crystal & case & functional & remark & energy of the initial state relative to the neutral passivated site alone and NH3 in the gas [eV] \\
\hline
Si DB backed by three O atoms near the Si$_{0.75}$Ge$_{0.25}$(110)/SiO$_2$ interface, Si$_{0.75}$Ge$_{0.25}$ strained to Si & 4.3 Å into the amorphous SiO2 from interface 2, total charge 0, reaction: Si-H + NH3 → Si-NH2 + H2 & r2SCAN+rVV10 & one path at one site in one model; an end point may not be fully relaxed; may include a change elsewhere in the stack; the path dips below its start; the reactants have a lower arrangement; not checked against measurements & 0.30 \\